{"compound": "YCo₂Ga", "space_group": "Fm3̄m", "method": "r2SCAN", "density [g/cm³]": 7.43, "atomisation energy per atom [eV per atom]": 4.23, "density of states at the Fermi level [per eV per atom]": 0.592}
{"compound": "PtAl₃", "space_group": "Cmcm", "system": "(021)-oriented surface", "method": "r2SCAN", "work function Φ [eV]": 4.4}
{"compound": "Be12GeSi8B3C9N3", "space_group": "P31m", "method": "r2SCAN", "density [g/cm³]": 3.09, "formation energy ΔEcp relative to the most competing phases [meV/atom]": 97, "atomisation energy per atom [eV per atom]": 5.56}
{"compound": "Cu₂CdGeTeS₃", "space_group": "Cm", "method": "r2SCAN+rVV10", "magnetization M [μB per atom]": 0.0}
{"compound": "Hf6Ga3Ge6SiTe2", "space_group": "Imm2", "method": "r2SCAN+rVV10", "shear modulus μ [GPa]": 64, "Young's modulus E [GPa]": 158}
{"compound": "Cs2NiAl4Si2", "space_group": "I4/mmm", "method": "r2SCAN+rVV10", "average volume per atom [Å^3/atom]": 23}
{"compound": "TiVMoN₃", "space_group": "R3", "system": "(101̄0)-oriented surface", "method": "r2SCAN", "specific surface energy [J/m^2]": 3.3}
{"compound": "Ta₄Ag₃Al₄C₂", "space_group": "P3̄m1", "system": "compare: mixture", "method": "LDA", "V0 (LDA) [Å^3/atom]": 14.69, "formation energy in the local density approximation [eV per atom]": -0.392}
{"compound": "Mn₂Ni₃Ga", "space_group": "Immm", "method": "r2SCAN", "average volume per atom [Å^3/atom]": 12}
{"compound": "CoHf(BO₃)₂", "space_group": "R3̄", "method": "r2SCAN+U", "calculated VBM–CBM gap [eV]": 3.8}
{"compound": "Mo₂CoGa₃", "space_group": "P4₁32", "method": "LDA", "shear modulus μ [GPa]": 105, "Young's modulus E [GPa]": 272}
{"compound": "KNa3Ga4Te8", "space_group": "Cc", "method": "r2SCAN+rVV10", "bulk elastic modulus [GPa]": 22}
{"compound": "LiBiSe2", "space_group": "Fd-3m", "method": "r2SCAN+rVV10", "average volume per atom [Å^3/atom]": 24}
{"compound": "Ba₃WO₆", "space_group": "Fm3̄m", "method": "r2SCAN+rVV10", "magnetization M [μB per atom]": 0.0}
{"compound": "Sc₃CoSb₂", "space_group": "Pnma", "method": "r2SCAN", "average volume per atom [Å^3/atom]": 21}
{"compound": "ordered In₀.₈₇₅Al₀.₁₂₅P", "space_group": "F4̄3m", "method": "r2SCAN+rVV10", "density [g/cm³]": 4.52, "formation energy ΔEcp relative to the most competing phases [meV/atom]": 9, "atomisation energy per atom [eV per atom]": 3.56}
{"compound": "Ba₂HfSe₂S₂", "space_group": "I4/mmm", "method": "rev-vdW-DF2", "density [g/cm³]": 5.63, "formation energy ΔEcp relative to the most competing phases [meV/atom]": -27}
{"compound": "Ga₃Al₂O₆(AsO₄)", "space_group": "Pmn2₁", "method": "r2SCAN+rVV10", "conduction-band effective mass [m_e]": 0.39}
{"compound": "Cu₁₅BeB₁₆PSe₃₁", "space_group": "P1", "method": "r2SCANh", "average volume per atom [Å^3/atom]": 17}
{"compound": "SiC", "space_group": "P3̄m1", "method": "r2SCAN", "high-frequency dielectric constant ε∞ (r2SCAN)": 6.83, "observed": "SiC (phase not stated): electronic permittivity = 6.52 (300 K)"}
{"compound": "Hf₉ZrInGa₃C₆Sb", "space_group": "P3m1", "method": "r2SCAN", "density [g/cm³]": 10.73, "formation energy ΔEcp relative to the most competing phases [meV/atom]": 49}
{"compound": "V₇SiO₂₀", "space_group": "P1̄", "method": "r2SCAN+U", "density [g/cm³]": 3.05, "formation energy ΔEcp relative to the most competing phases [meV/atom]": 83}
{"compound": "La7Cu16AuO32", "space_group": "P1", "method": "r2SCAN+U", "bulk elastic modulus [GPa]": 146}
{"compound": "Sc2ON", "space_group": "I41/amd", "method": "PBEsol", "magnetization M [μB per atom]": 0.0}
{"compound": "Cs₆WO₄TeF₂", "space_group": "F4̄3m", "method": "r2SCAN+rVV10", "E_form [eV per atom]": -2.3}
{"compound": "Sc4Zr3O12", "space_group": "R-3", "method": "HSE06 (on a learned potential's structures, which DFT didn't relax again where its forces were small, with any size correction from that potential's own relaxations, and in HSE06's lattice)", "HSE06-calculated migration energy Em of Cu_i along the easiest route [eV]": 1.64}
{"compound": "Ta8C5", "space_group": "P63mc", "system": "(0001) surface", "method": "r2SCAN", "specific surface energy [J/m^2]": 2.9}
{"compound": "Cu₆PtO₈", "space_group": "Pmmm", "method": "r2SCAN", "average volume per atom [Å^3/atom]": 11}
{"compound": "LuZrSn", "space_group": "P4/nmm", "system": "(001) surface", "method": "r2SCAN", "work function Φ [eV]": 3.3}
{"compound": "CaCoSi₂O₆ pyroxene", "system": "neutral vacant oxygen site (Va_O), O-rich growth conditions", "method": "r2SCAN+U", "E_f [eV]": 5.9}
{"compound": "Li8Al2S7", "space_group": "P-1", "method": "r2SCAN", "density [g/cm³]": 1.74, "formation energy ΔEcp relative to the most competing phases [meV/atom]": 49, "atomisation energy per atom [eV per atom]": 3.83}
{"compound": "ZrFe4Si2", "space_group": "Pnnm", "system": "(130) surface", "method": "r2SCAN", "work function Φ [eV]": 4.4}